## CaMg$_{3}$O$_{8}$ in R-3, no. 148
DFT-HSE06 results
V/N: 10.2 Å³/atom

## SrAu2P in I-4m2, (100) surface, 8.7 Å film
rVV10 results
near-Fermi-level density of states (DOS, window half-width ≈ 0.2 eV): 0.370 states/eV per atom

## Ti4Co7Ge6 in Im-3m, neutral Co vacancy (6-fold site), 34-atom cell
DFT-HSE06 results
near-Fermi-level density of states (DOS, window half-width ≈ 0.4 eV): 0.506 states/eV per atom

## C$_{2}$Cr$_{4}$GeIn in P-6m2, no. 187, Al substitutional on Ge, 1 of 4 replaced
DFT (LDA) results
near-Fermi-level density of states (DOS, window half-width ≈ 0.4 eV): 1.097 states/eV per atom
largest single-site spin moment (m$_{max}$): 0.186 μ_B